Calculated properties

At the vdW-DF2 level, Ti_Hf (q = 0) in tetragonal Hf2TiSi2 [P4/mbm] (30-atom supercell, referenced to the pure elements) (remark: doubtful: it includes the strain energy of another functional's geometry) shows a formation energy of -0.02 eV. At the r²SCAN level, V_As (q = 0) in tetragonal SrAu4As2 [P42/mnm] (28-atom supercell, referenced to the pure elements) shows a formation energy of 0.39 eV. At the PBEsol level, V_Mg (q = 0) (site 1 of 3) in tetragonal SrMg6Al2 [P4/mmm] (72-atom supercell, referenced to the pure elements) shows a formation energy of 0.98 eV. According to PET-OMat-S (machine-learned potential), a neutral Sn vacancy in SrPd2SnAs [P4/nmm] (30-atom cell, from the pure elements) has a formation energy of 1.85 eV. At the r2SCAN+D3(BJ) level, a neutral O vacancy (site 2 of 4) in SrSnO3 [C2221] (40-atom cell, from the pure elements) shows a formation energy of 4.43 eV. At the rVV10 level, a neutral Re-on-Nb antisite (site 2 of 2) in Nb2MoReSe8 [Pmm2] (24-atom cell, from the pure elements) shows a formation energy of 1.18 eV. At the r²SCAN level, Bi_Sb (q = 0) in orthorhombic K4Ag2SbBi [Amm2] (32-atom supercell, referenced to the pure elements) shows a formation energy of 0.35 eV. At the AM05 level, a neutral Hf vacancy in HfNbCSn [P-3m1] (32-atom cell, from the pure elements) (remark: doubtful: it includes the strain energy of another functional's geometry) shows a formation energy of 4.43 eV. At the r2SCAN+rVV10 level, Pd_Fe (q = 0) (site 4 of 4) in cubic Fe15Pd [Pm-3m] (iron-rich, 32 atoms/cell) shows a formation energy of 0.22 eV. According to PBEsol+D3, V_Mg (q = 0) in a sheet of Mg2SeI2 (35-atom supercell, referenced to the pure elements) (remark: doubtful: it includes the strain energy of another functional's geometry) has a formation energy of 4.80 eV. According to PBEsol, Pd_Ti (q = 0) (site 2 of 4) in tetragonal Ti8PdNi3 [P4/mmm] (48-atom supercell, referenced to the pure elements) has a formation energy of 0.10 eV. At the HSE06 level, a neutral S vacancy (site 3 of 4) in K2B2S7 [P-1] (44-atom cell, from the pure elements) (remark: doubtful: it includes the strain energy of another functional's geometry) shows a formation energy of 0.60 eV. According to PET-OMAD-S+D3(BJ) (machine-learned potential), Zn_Te (q = 0) (site 5 of 5) in monoclinic Zn6SeTe5 [Pm] (24-atom supercell, referenced to the pure elements) has a formation energy of 3.46 eV. According to r²SCAN, a neutral Ta vacancy in Ti3TaSn2 [P-3m1] (54-atom cell, from the pure elements) has a formation energy of 1.59 eV. According to r²SCAN, V_Mg (q = 0) (site 2 of 2) in monoclinic SrMg6In6 [C2/m] (26-atom supercell, referenced to the pure elements) has a formation energy of 0.70 eV. According to PBEsol, V_Al (q = 0) (6-fold site) in orthorhombic Sr3Al11 [Immm] (aluminum-rich, 42 atoms/cell) has a formation energy of 0.98 eV. At the PBEsol level, V_Zr (q = 0) (15-fold site) in monoclinic Zr5GaSn2 [C2/c] (32-atom supercell, referenced to the pure elements) shows a formation energy of 2.88 eV. At the PET-MAD-S 1.6 (machine-learned potential) level, V_Ag (q = 0) (4-fold site) in tetragonal Ba2Ag6As5 [I4/mmm] (26-atom supercell, referenced to the pure elements) shows a formation energy of 0.10 eV. At the r2SCAN+D4 level, Se_Te (q = 0) (site 4 of 4) in monoclinic ordered In0.375Ga0.625Te0.5Se0.5 [Pm] (32-atom supercell, referenced to the pure elements) shows a formation energy of -0.44 eV. At the r²SCAN level, V_Ni (q = 0) (next to 6 Al, 2 Cu and 4 Ni) in orthorhombic Ni3CuAl2 [Cmmm] (36-atom supercell, referenced to the pure elements) shows a formation energy of 1.50 eV. According to LAK, Fe_Zr (q = 0) in trigonal Zr3FeAl3Si2 [P31m] (27-atom supercell, referenced to the pure elements) (remark: doubtful: it includes the strain energy of another functional's geometry) has a formation energy of 1.91 eV. At the SevenNet-l3i5 (machine-learned potential) level, Ga_Sc (q = 0) (site 1 of 3) in monoclinic Mg2Sc3GaO8 [Cm] (28-atom supercell, referenced to the pure elements) shows a formation energy of 4.93 eV. According to LDA, V_S (q = 0) (next to 4 Zn) in tetragonal MgZn2S3 [I-4m2] (30-atom supercell, referenced to the pure elements) (remark: doubtful: it includes the strain energy of another functional's geometry) has a formation energy of 4.33 eV. According to OFR2, Au_Zr (q = 0) in tetragonal Zr4AuGa [P4/mcc] (24-atom supercell, referenced to the pure elements) (remark: doubtful: it includes the strain energy of another functional's geometry) has a formation energy of 0.19 eV. According to MS-B86bl, Ta_Sn (q = 0) (site 2 of 2) in trigonal Ta2Sn3Se10 [P-3m1] (45-atom supercell, referenced to the pure elements) (remark: doubtful: it includes the strain energy of another functional's geometry) has a formation energy of -1.07 eV. According to r²SCAN, F_i (q = 0) in hexagonal BaCuAs [P63/mmc] (24-atom supercell, referenced to the pure elements) has a formation energy of -3.97 eV. At the PBEsol level, Ge_i (q = 0) in orthorhombic ordered Sn0.5Ge0.25Si0.25 [Ama2] (32-atom supercell, referenced to the pure elements) shows a formation energy of 1.31 eV. At the PET-OMat-S (machine-learned potential) level, H_i (q = 0) in hexagonal Cu2Si [P-62m] (copper-rich, 27 atoms/cell) shows a formation energy of 1.22 eV. According to r2SCAN+D3(BJ), Bi_Pt (q = 0) (next to 4 Bi and 8 Pt) in tetragonal MgPt6Bi [P4/mmm] (32-atom supercell, referenced to the pure elements) has a formation energy of 2.99 eV. At the MACE-MPA-0 (machine-learned potential) level, V_Se (q = 0) (site 2 of 4) in triclinic MgPb7Se8 [P-1] (32-atom supercell, referenced to the pure elements) shows a formation energy of 1.91 eV. According to BEEF-vdW, V_Rh (q = 0) in tetragonal Mg2Rh2Si [P4/mbm] (40-atom supercell, referenced to the pure elements) (remark: doubtful: it includes the strain energy of another functional's geometry) has a formation energy of 1.98 eV. According to PBEsol, F_i (q = 0) in tetragonal BaSrBiF2 [I4mm] (25-atom supercell, referenced to the pure elements) (remark: doubtful: a reported test of magnetic order or of stability may not show what is said of it) has a formation energy of -3.99 eV.